crystal; symmetry; system; observed; method; remark; ΔH_f [eV/atom]
BaSrZr2As4; P-3m1; 2 + 2 superlattice; -; SevenNet-0 (machine-learned potential); -; -1.12
CoPd2InSb; P-6m2; -; -; GAM; doubtful: it includes the strain energy of another functional's geometry; -0.18
Hf2Nb2C2SeS; P-6m2; (1,1) superlattice; -; DFT-HSE06; doubtful: it includes the strain energy of another functional's geometry; -1.16
Pd3Cd; P63/mmc; -; -; MACE-MPA-0 (machine-learned potential); -; -0.26
Rh2Cu3Ni3; Pmmm; (1,1) superlattice; -; PET-OMat-S (machine-learned potential); -; 0.07
Hf2Ru2SiGe; P-6m2; (2,2) superlattice; -; MS-B86bl; -; -0.65
ZnCdGa2O5; R3m; (1,1) superlattice; -; MACE-MPA-0 (machine-learned potential); -; -1.64
rock-salt quicklime; -; -; formation enthalpy -635.09 kJ/mol (lime, 298 K, calorimetry); DFT-r2SCAN; -; -3.25
Ti2MgZnGa2; P-6m2; (1,1) superlattice; -; DFT (LDA); -; -0.27
LiIr2Si; Fm-3m; -; -; DFT (LDA); -; -0.73
V2Fe; I4/mmm; -; -; SevenNet-0 (machine-learned potential); -; -0.21
Mn2FePb3; Cmmm; -; -; DFT-PBEsol; -; 0.33
ZrNbGa; P4/nmm; -; -; SG4; -; -0.48
La2NiPtCu4; Pm; (1,1) superlattice; -; DFT-PBEsol; -; -0.32
Li4SiGeTe6; Pmm2; (2,2) superlattice; -; optB88-vdW; doubtful: it includes the strain energy of another functional's geometry; -0.57
Sc4AuCu2Cd; R-3m; -; -; optB88-vdW; doubtful: it includes the strain energy of another functional's geometry; -0.45
Ca2CuZn4Ge3; P-4m2; -; -; DFT-r2SCAN; -; -0.37
Cr2B3; Cmcm; -; -; r2SCAN-L; doubtful: it includes the strain energy of another functional's geometry; -0.34
Hf2InC; R-3m; -; -; DFT-HSE06; -; -0.80
ScInO3; R3c; -; -; DFT-PBEsol; -; -2.60
Mo4IrRhCo2; P4/mmm; (1,1) superlattice; -; r2SCAN+rVV10; -; -0.03
BaSrNi2Sn2; Cm; 1 + 1 superlattice; -; SevenNet-0 (machine-learned potential); -; -0.48
ReMoS2SeTe; P3m1; (1,1) superlattice; -; rev-vdW-DF2; -; -0.47
Al2SeS; Cmmm; 1 + 1 superlattice; -; PET-OMAD-S (machine-learned potential); -; -0.66
L12 Ni3Ge; -; -; formation enthalpy -117 kJ/mol; DFT-r2SCAN; -; -0.26
Hf2ZrTiC2Si2; P1; (2,2) superlattice; -; SevenNet-l3i5 (machine-learned potential); -; -0.81
MoCr5AlGa; Pmm2; (1,1) superlattice; -; DFT-PBEsol; -; -0.07
NbCrB3; Amm2; 1 + 1 superlattice; -; DFT-PBEsol; -; -0.60
VFe; Pm-3m; -; -; RPA@PBEsol; doubtful: it includes the strain energy of another functional's geometry; -0.05
CdHgS2; R-3m; -; -; DFT-HSE06; -; -0.32
Y2InGaC2O2; P3m1; (1,1) superlattice; -; DFT-r2SCAN; -; -1.46
Au3InSb2; I4/mmm; -; -; SevenNet-0 (machine-learned potential); doubtful: it relaxed to a cell whose proportions differ from the given one's by over 8%; -0.07